DFT results

r2SCAN+rVV10 predicts that an N atom (bonded to 3 F) of gaseous nitrogen trifluoride (NF3) (isolated molecule) has a bond length N-F of 1.38 Å.